Simulation summary

DD-r2SCANH with spin-orbit coupling predicts that Pb3O4 in P42/mbc has an offset of the lowest direct gap above the band gap computed with DD-r²SCANH of 0.05 eV.